DFT results

Task: estimate the DFT (PBE) result for the TaTiSi2(010) surface in No. 26 (5.0 Å thick film).
Answer: electronic DOS g(EF) 1.038 states/eV per atom

Task: estimate the DFT (r2SCAN) result for beta-tin-type InSb.
Answer: electronic DOS g(EF) 0.386 states/eV per atom and Fermi velocity averaged over the Fermi surface 12.35 10⁵ m/s

Q: What does DFT (PBEsol) give for the rock-salt NbC(001) surface in No. 225 (13.5 Å thick film)?
A: The electronic DOS g(EF) is 0.343 states/eV per atom.

Q: What does optB88-vdW give for a sheet of Nb2W3S5Se5 in No. 8 (2-layer slab) (remark: doubtful)?
A: The electronic DOS g(EF) is 0.314 states/eV per atom.

Q: What does PBEsol+SOC give for the (111) surface of Rh in Fm-3m (8.7 Å film)?
A: The electronic DOS g(EF) is 1.409 states/eV per atom.

Task: estimate the DFT (LDA) result for a sheet of CdSiS3 in No. 156 (1-layer).
Answer: electronic DOS g(EF) 0.314 states/eV per atom

Q: What does PW91 give for the NbW2Mo2(010) surface in No. 69 (9.0 Å thick film)?
A: The electronic DOS g(EF) is 0.790 states/eV per atom.

Task: estimate the DFT (PBEsol) result for a (001) film of ZnSnO3 (about 12 Å thick, with Se for the outermost O).
Answer: electronic DOS g(EF) 0.100 states/eV per atom

Q: What does DFT (PBE) give for a (11-20) film of MoN (ca. 7 Å thick)?
A: The electronic DOS g(EF) is 0.764 states/eV per atom.

Q: What does DFT (LDA) give for the PtNiSi2(010) surface in No. 26 (17.6 Å thick film)?
A: The electronic DOS g(EF) is 0.500 states/eV per atom.

Task: estimate the DFT (PBEsol) result for the Mn3Pt(0001) surface in No. 194 (7.9 Å thick film) (remark: doubtful).
Answer: electronic DOS g(EF) 0.559 states/eV per atom

Task: estimate the rVV10 result for a sheet of NbSnSeS3 in No. 6 (2-layer slab).
Answer: electronic DOS g(EF) 0.477 states/eV per atom

Q: What does DFT (PBEsol) give for the (110) surface of B2 MgSc in Pm-3m (5.0 Å film) (remark: doubtful)?
A: The electronic DOS g(EF) is 1.716 states/eV per atom.

Q: What does DFT (PBE) give for the (0001) surface of RuCo2 in P-3m1 (12.2 Å film) (remark: not the ground state)?
A: The electronic DOS g(EF) is 1.535 states/eV per atom, the spin polarization ratio near the Fermi energy is -30.32 % and the largest on-site spin moment is 1.549 μB.

Task: estimate the PBE+D3(BJ) result for a sheet of CdI2-type PtSe2 (3-layer slab).
Answer: electronic DOS g(EF) 0.158 states/eV per atom

Task: estimate the DFT (r2SCAN) result for Mn2GaAl in No. 47.
Answer: electronic DOS g(EF) 0.479 states/eV per atom, spin polarization ratio near the Fermi energy -38.71 % and largest on-site spin moment 2.812 μB

Q: What does DFT (r2SCAN) give for a (110) film of MgTiAgTl (about 10 Å thick, with Ga for the outermost Tl) (remark: doubtful)?
A: The electronic DOS g(EF) is 0.548 states/eV per atom.

Q: What does DFT (PBE) give for the ε-FeSi-type NiSi(001) surface (11.2 Å thick film)?
A: The electronic DOS g(EF) is 0.323 states/eV per atom.

Q: What does DFT (r2SCAN) give for the (010) surface of TiSi2 in Immm (8.5 Å film)?
A: The electronic DOS g(EF) is 0.304 states/eV per atom.

Task: estimate the DFT (PBE) result for the orthorhombic FeTe2(010) surface (12.5 Å thick film) (remark: doubtful).
Answer: electronic DOS g(EF) 0.571 states/eV per atom

Q: What does DFT (PBE) give for the FeTi2S2Se2(001) surface in No. 12 (10.5 Å thick film) (remark: doubtful)?
A: The electronic DOS g(EF) is 0.515 states/eV per atom.

Task: estimate the DFT (PBE) result for RuCoGa2 in No. 123.
Answer: electronic DOS g(EF) 0.498 states/eV per atom and Fermi velocity averaged over the Fermi surface 4.000 10⁵ m/s

Q: What does DFT (LDA) give for a (111) film of Co (about 10 Å thick)?
A: The electronic DOS g(EF) is 1.417 states/eV per atom, the spin polarization ratio near the Fermi energy is -78.85 % and the largest on-site spin moment is 1.684 μB.

Q: What does DFT (PBEsol) give for a (111) film of In (ca. 9 Å thick) (remark: doubtful)?
A: The electronic DOS g(EF) is 0.306 states/eV per atom.

Task: estimate the DFT (LDA) result for WCu in No. 67.
Answer: electronic DOS g(EF) 0.528 states/eV per atom

Q: What does DFT (PBE) give for the PtNiGeSi(010) surface in No. 31 (10.8 Å thick film)?
A: The electronic DOS g(EF) is 0.348 states/eV per atom.

Q: What does r²SCAN+D3(BJ)-ATM+SOC give for TaSe2 in No. 194?
A: The electronic DOS g(EF) is 0.758 states/eV per atom.

Task: estimate the DFT (LDA) result for the (010) surface of FeB-type TiSi in Pnma (9.1 Å film).
Answer: electronic DOS g(EF) 0.465 states/eV per atom

Task: estimate the PBE+D3(BJ) result for a sheet of TiSSe in No. 164 (4-layer slab).
Answer: electronic DOS g(EF) 0.206 states/eV per atom

Task: estimate the LDA (VWN) result for the fluorite-type CoSi2(111) surface in No. 225 (9.3 Å thick film).
Answer: electronic DOS g(EF) 0.705 states/eV per atom

Q: What does r²SCAN+SOC give for the LaB5C(110) surface in No. 99 (8.8 Å thick film)?
A: The electronic DOS g(EF) is 0.124 states/eV per atom.

Task: estimate the DFT (PBEsol) result for the (11-20) surface of YAl2Si2 in P-3m1 (10.4 Å film).
Answer: electronic DOS g(EF) 0.288 states/eV per atom